With r2SCAN+rVV10, we obtain for the etch step (*Ge)2(*SiH)GeH + H2O(g) + H2O(g) → (*Ge)2(*SiH)Ge(OH) + H2(g) + H2O(g) (H2O replacing H, with a second H2O as the proton's relay) on Si0.5Ge0.5(100)-(2×1), with one H on each dimer atom (1.22 nm^2 surface supercell) (remark: one random arrangement of the alloy) a length of the newly formed Ge-O bond in the product of 1.80 Å.